DFT results

Formula  Space group  Case  Functional  Contrast of the reflectance between polarisations at 633 nm [points]
Zr$_{3}$MgN$_{4}$  Pm-3m  wavelength: 633, thickness: 10  r2SCAN  0